Within PET-OMAD-S (machine-learned potential), monoclinic Al2InZn4 [C2/m] (remark: doubtful) is found to have a lowest zone-center optical phonon frequency (negative if imaginary) of 51.40 1/cm.
trigonal F6HgInMo [P312] (keeping the MoZnInF6 lattice) was studied in HSE06, where its lowest zone-center optical phonon frequency (negative if imaginary) equals -29.50 1/cm.
Within PET-OMat-S (machine-learned potential), hexagonal AlNiSc [P-62m] is found to have a lowest zone-center optical phonon frequency (negative if imaginary) of 151.7 1/cm.
tetragonal CaGaMgZn2 [I-4m2] was studied in r²SCAN, where its lowest zone-center optical phonon frequency (negative if imaginary) equals 99.78 1/cm.
O2PdRh delafossite (uniaxial ε_[11-20] = -3%, ε⊥ = 0) was studied in r²SCAN, where its lowest zone-center optical phonon frequency (negative if imaginary) equals 143.2 1/cm.
orthorhombic AlMo [Pmma] was studied in MACE-MPA-0 (machine-learned potential), where its lowest zone-center optical phonon frequency (negative if imaginary) equals -56.15 1/cm.
Within PBEsol, CoAlO3 [R-3] (on the lattice of TiAlO3) is found to have a lowest zone-center optical phonon frequency (negative if imaginary) of 253.1 1/cm.
Within PBEsol, hexagonal N3Ta2V [P-62c] is found to have a lowest zone-center optical phonon frequency (negative if imaginary) of 151.3 1/cm.